Calculated properties

2H-MoS2 (space group P63/mmc) with Sb replacing 2.08% of the S atoms (7.7×10²⁰ cm⁻³), bulk layered crystal, periodic array of neutral dopants, at the undoped r2SCAN+rVV10 lattice, site symmetry 3m | r2SCAN+rVV10 (remark: not checked against measurements) | mean Sb nearest-neighbour bond length: 2.727 Å | displacement Δr of Sb relative to the host lattice site: 0.40 Å | average nearest-neighbor distance of the replaced atom in the undoped crystal: 2.405 Å